Calculated properties

rev-vdW-DF2//r²SCAN+rVV10 gives the reaction [C2H3O2]* + WCl5 → Cl* + [C2H3O2]WCl4 at a full inhibitor layer of acetic acid (bound by AcOH + OH* → C2H3O2* + H2O; 3.4 per nm²) on amorphous SiO2 with 4.1 OH per 100 Å² of surface (1.45 nm² supercell) (remark: not checked against measurements; one patch of a glass that a learned potential made; the slab has a lower form) a reaction energy (from the separated reactants to the adsorbed products) of -0.93 eV and a reaction energy (from the separated reactants to the separated products) of -0.18 eV.
rev-vdW-DF2//r²SCAN+rVV10 predicts that the reaction N-SiH2(NEt2)* + N → N-SiH(NEt2)* + NH (hydrogen abstraction by a radical; following N-H* + SiH2(NEt2)2 → N-SiH2(NEt2)* + HNEt2; the grafted Si is bonded to one NH of the surface) on β-Si3N4(0001) (NH2: 6.0/nm², NH: 6.0/nm²) (1.50 nm² supercell) (remark: not checked against measurements) has an activation barrier (from the adsorbed state) of 0.17 eV, a transition-state energy (relative to the separated reactants) of 0.01 eV, a reverse barrier (from the adsorbed products) of 0.21 eV and an overall barrier (largest rise from any state to a later one, desorption included) of 0.38 eV.
optB86b-vdW on r²SCAN geometries gives interstitial Ru in Hf (P63/mmc) (remark: not checked against measurements) a solution energy (against bulk Ru) of 1.61 eV.
CCSD(T)//PBE0-D3(BJ) predicts that the gas-phase reaction Al(CH3)2Cp → Al(CH3) + cyclo[CH(CH3)CHCHCHCH] (remark: not checked against measurements) has a reaction enthalpy at 298 K of 216.1 kJ/mol.
ωB97M-V//ωB97X-D3(BJ) predicts that BH(NH2)2 → B(NH2)2 + H (gas phase) (remark: not checked against measurements) has a bond dissociation energy at 0 K of 4.62 eV.
r2SCAN predicts that an O atom (bonded to 2 Ga and 1 Zn; 2.88 Å from the defect) at interstitial H (charge -1; as H on metal; nearest metals Zn at 1.7 Å, In at 1.9 Å, Ga at 3.1 Å, Ga at 3.4 Å and Zn at 3.4 Å) in reduced-density amorphous InGaZnO4 (ρ = 5.53 g cm⁻³) (remark: such values missed their lab check; a learned potential made the glass; usually not the lowest form at this charge) has a quadrupole coupling C_Q of ¹⁷O of 5.56 MHz and a field-gradient asymmetry η of 0.50.
ωB97X-D3(BJ) predicts that gaseous InH2(NHMe)⁻ (doublet, anion of: dihydrido(methylamido)indium) has a Hirshfeld charge on the In atom of -0.10 e, a Hirshfeld charge on each lone H on the central In of -0.23 e, a Hirshfeld charge on the methylamido ligand of -0.45 e, a Hirshfeld spin population on the In atom of 0.76, a Hirshfeld spin population on each lone H on the central In of 0.07 and a Hirshfeld spin population on the methylamido ligand of 0.11.
r2SCAN predicts that an N3≡Al• dangling bond near the Si3N4/polar Al0.25Ga0.75N interfaces (0.7 Å into the Al0.25Ga0.75N from interface 1, the metal face, (0001), of Al0.25Ga0.75N against Si3N4, Fermi level at the VBM of Al0.25Ga0.75N, against H2 molecules) (remark: one site in one model; not checked against measurements) has a formation energy from the H-passivated site (charge +1) of -1.21 eV, a formation energy from the H-passivated site (charge 0) of 1.32 eV and a formation energy from the H-passivated site (charge -1) of 4.73 eV.